Computed values

Si(100)-(2×1), with one OH and one H on each dimer, and every OH on the same side of the row, reaction O-H* + SiH(NMe2)3 → O-SiH(NMe2)2* + HNMe2 (first ligand exchange), 1.18 nm² cell by RPBE//r2SCAN+rVV10 (remark: not checked against measurements) => reactant adsorption energy (negative if bound) 0.62 eV, overall reaction energy ΔE (isolated reactants → isolated products) -0.62 eV, ΔE from infinitely separated reactants to infinitely separated products for the best of the sites tested -0.50 eV, ΔE (separated reactants → adsorbed products, before desorption) -0.51 eV, ΔE_des (gaseous product) -0.11 eV
α-cristobalite SiO₂(101) with a surface fluorine density of 4.9 nm⁻², etch step (*O)SiF3 + HF(g) → *OH + SiF4(g) (HF breaking the last Si-O back bond; once the site has reacted with 2 HF), A_cell = 1.63 nm² by HSE06-D3(BJ)//r2SCAN+rVV10 (remark: not checked against measurements) => reactant adsorption energy (negative if bound) -0.32 eV, overall reaction energy (isolated reactants to isolated products) -0.02 eV, reaction energy E_rxn (separated reactants to separated products, best of the sites sampled) -0.14 eV, energy of the adsorbed products relative to the separated reactants -0.40 eV, E_des of the gaseous product 0.38 eV